mercurous tellurite (Hg2TeO3) (space group Pma2) by HSE06 with spin-orbit coupling => overall share of the conduction edge's spins on one axis in HSE06 97 %, excess of the least direct gap over the band gap with spin-orbit coupling in HSE06 0.25 eV, valley splitting of the valence edge in HSE06 0.000 meV